crystal	symmetry	method	result
BiPt2BaAs	No. 11	DFT (r2SCAN)	Ba-5d N(EF) per eV per Ba atom 0.38; Pt-5d N(EF) per eV per Pt atom 0.57; Bi-6s N(EF) per eV per Bi atom 0.048; Bi-6p N(EF) per eV per Bi atom 0.60; As-4s N(EF) per eV per As atom 0.040; As-4p N(EF) per eV per As atom 0.88
GaCuV2	No. 123	DFT (r2SCAN)	V-3d N(EF) per eV per V atom 0.60; Cu-3d N(EF) per eV per Cu atom 0.11; Ga-4s N(EF) per eV per Ga atom 0.007; Ga-4p N(EF) per eV per Ga atom 0.19
Zn3Ir2Sr4	No. 12	DFT (r2SCAN)	Sr-4d N(EF) per eV per Sr atom 0.56; Ir-5d N(EF) per eV per Ir atom 0.39; Zn-3d N(EF) per eV per Zn atom 0.011
Ba2AuAl2	C2/c	DFT (r2SCAN)	Ba-5d N(EF) per eV per Ba atom 0.72; Au-5d N(EF) per eV per Au atom 0.071; Al-3p N(EF) per eV per Al atom 0.53
Al12AuSc4	No. 229	DFT (r2SCAN)	Sc-3d N(EF) per eV per Sc atom 0.65; Au-5d N(EF) per eV per Au atom 0.072; Al-3p N(EF) per eV per Al atom 0.17
GaAg2TeSe4	No. 1	r2SCAN+rVV10	Ag-4d N(EF) per eV per Ag atom 0.19; Ga-4s N(EF) per eV per Ga atom 0.019; Ga-4p N(EF) per eV per Ga atom 0.049; Te-5s N(EF) per eV per Te atom 0.019; Te-5p N(EF) per eV per Te atom 0.86; Se-4p N(EF) per eV per Se atom 0.42
TaVGe4	C2/m	DFT (r2SCAN)	Ta-5d N(EF) per eV per Ta atom 0.52; V-3d N(EF) per eV per V atom 0.88; Ge-4s N(EF) per eV per Ge atom 0.018; Ge-4p N(EF) per eV per Ge atom 0.11
Al3Ga3Ta2	No. 115	DFT (r2SCAN)	Ta-5d N(EF) per eV per Ta atom 0.40; Ga-4s N(EF) per eV per Ga atom 0.002; Ga-4p N(EF) per eV per Ga atom 0.048; Al-3p N(EF) per eV per Al atom 0.023
ZnRuZr6	No. 139	DFT (r2SCAN)	Zr-4d N(EF) per eV per Zr atom 0.73; Ru-4d N(EF) per eV per Ru atom 0.38; Zn-3d N(EF) per eV per Zn atom 0.012
RuNbB	No. 189	DFT (r2SCAN)	Nb-4d N(EF) per eV per Nb atom 0.69; Ru-4d N(EF) per eV per Ru atom 0.72; B-2p N(EF) per eV per B atom 0.17
Ga4La3Ge2	No. 12	DFT (r2SCAN)	La-5d N(EF) per eV per La atom 0.59; La-4f N(EF) per eV per La atom 0.066; Ga-4s N(EF) per eV per Ga atom 0.013; Ga-4p N(EF) per eV per Ga atom 0.15; Ge-4s N(EF) per eV per Ge atom 0.011; Ge-4p N(EF) per eV per Ge atom 0.096
SrPd4As3	P4/mmm	DFT (r2SCAN)	Sr-4d N(EF) per eV per Sr atom 0.30; Pd-4d N(EF) per eV per Pd atom 0.42; As-4s N(EF) per eV per As atom 0.061; As-4p N(EF) per eV per As atom 0.47
SnSc6As2Te3	No. 12	DFT (r2SCAN)	Te-5p N(EF) per eV per Te atom 0.078
In2ScSr	No. 123	DFT (r2SCAN)	Sc-3d N(EF) per eV per Sc atom 0.49; Sr-4d N(EF) per eV per Sr atom 0.32; In-5s N(EF) per eV per In atom 0.038; In-5p N(EF) per eV per In atom 0.28
AuLa3Ge2	No. 62	DFT (r2SCAN)	La-5d N(EF) per eV per La atom 0.66; La-4f N(EF) per eV per La atom 0.068; Au-5d N(EF) per eV per Au atom 0.064; Ge-4s N(EF) per eV per Ge atom 0.009; Ge-4p N(EF) per eV per Ge atom 0.16
Ir2La3Ca	No. 72	DFT (r2SCAN)	Ca-3d N(EF) per eV per Ca atom 0.32; La-5d N(EF) per eV per La atom 0.79; La-4f N(EF) per eV per La atom 0.049; Ir-5d N(EF) per eV per Ir atom 0.11
Al5AgY6	No. 65	DFT (r2SCAN)	Y-4d N(EF) per eV per Y atom 0.62; Ag-4d N(EF) per eV per Ag atom 0.11; Al-3p N(EF) per eV per Al atom 0.22
Zn11Rh18B8	No. 127	DFT (r2SCAN)	Rh-4d N(EF) per eV per Rh atom 0.37; Zn-3d N(EF) per eV per Zn atom 0.009; B-2p N(EF) per eV per B atom 0.12
Al3Sr4Ge	No. 25	DFT (r2SCAN)	Sr-4d N(EF) per eV per Sr atom 0.54; Al-3p N(EF) per eV per Al atom 0.79; Ge-4s N(EF) per eV per Ge atom 0.011; Ge-4p N(EF) per eV per Ge atom 0.28
Sn3Zr5Ge	No. 193	DFT (r2SCAN)	Zr-4d N(EF) per eV per Zr atom 0.74; Sn-5s N(EF) per eV per Sn atom 0.010; Sn-5p N(EF) per eV per Sn atom 0.11; Ge-4s N(EF) per eV per Ge atom 0.008; Ge-4p N(EF) per eV per Ge atom 0.23
TiCu2Na2Te4	No. 12	r2SCAN+rVV10	Cu-3d N(EF) per eV per Cu atom 0.068; Ti-3d N(EF) per eV per Ti atom 0.44; Te-5s N(EF) per eV per Te atom 0.002; Te-5p N(EF) per eV per Te atom 0.15
Ba2Rh4BiSb3	P-4m2	DFT (r2SCAN)	Ba-5d N(EF) per eV per Ba atom 0.46; Rh-4d N(EF) per eV per Rh atom 0.85; Bi-6s N(EF) per eV per Bi atom 0.063; Bi-6p N(EF) per eV per Bi atom 0.40; Sb-5s N(EF) per eV per Sb atom 0.043; Sb-5p N(EF) per eV per Sb atom 0.49
SnCoRh2	No. 139	DFT (r2SCAN)	Rh-4d N(EF) per eV per Rh atom 0.42; Co-3d N(EF) per eV per Co atom 0.23; Sn-5s N(EF) per eV per Sn atom 0.016; Sn-5p N(EF) per eV per Sn atom 0.19
Ir5CuGa6	P2/m	DFT (r2SCAN)	Ir-5d N(EF) per eV per Ir atom 0.32; Cu-3d N(EF) per eV per Cu atom 0.095; Ga-4s N(EF) per eV per Ga atom 0.027; Ga-4p N(EF) per eV per Ga atom 0.14